First-principles data

When the gas-phase ion-pair formation e⁻ + Sb(SiMe3) → Sb⁻ + SiMe3⁺ + e⁻ is calculated with B2GP-PLYP-D3(BJ)//ωB97X-D3(BJ) (remark: not checked against measurements), the Eth (thermochemical, 0 K) is 7.52 eV.

We ran DFT (r2SCAN) on the complex formed by B on the Si site and O on the N site in beta-Si₃N₄ (charge 0, Cs symmetry, atom: the defect's B, with 3 N as neighbours) and found that its largest principal self-force constant with all other atoms frozen is 37.2 eV/Å², its on-site force constant along the intermediate principal axis (all other atoms fixed) is 33.2 eV/Å² and its lowest eigenvalue of the single-atom Hessian (all other atoms frozen) is 13.1 eV/Å².

We ran hybrid DFT (HSE06) on wz-GaN with Sc on 33.3% of all cation sites, added plane by plane to adjacent (0001) layers (Ga₃₂Sc₁₆N₄₈ cell at its equilibrium lattice parameters) (remark: not checked against measurements) and found that its thickness-mode electromechanical coupling coefficient kt² is 3.1 %.

We ran r2SCAN+rVV10 on Tm-doped polar orthorhombic ZrO₂ (Pca2₁) with Tm on 12.5% of cation sites and charge-compensating vacancies on 3.12% of O sites (no applied stress, one SQS realization with cell contents Zr₂₈Tm₄O₆₂) and found that its average AIM (Bader) charge of Tm is 2.21 e, its average AIM (Bader) charge of Zr is 2.68 e and its average AIM (Bader) charge of O is -1.35 e.